Computed values

CuBe2GaS4 [I-4, no. 82] by r2SCAN -> calculated density 3.55 g cm⁻³, energy above the convex hull of competing phases 16 meV per atom, cohesion energy 4.22 eV atom⁻¹
KAu(IO3)4 [C2, no. 5] by r2SCAN -> formation energy per atom -0.46 eV atom⁻¹